DFT results

Within mBEEF, Ga2AlBAs4 (space group Cm) is found to have a calculated largest Eg near the Fermi energy of 0.967 eV and a calculated gap between the highest occupied and lowest unoccupied levels of 0.967 eV.
Within DFT-HSE06, arsenic substituting for tellurium (site 2 of 6) in Be3CdZn2Te6 (space group P3m1) (1-in-24 replacement) is found to have a calculated largest Eg near the Fermi energy of 2.140 eV and a calculated gap between the highest occupied and lowest unoccupied levels of 0.000 eV.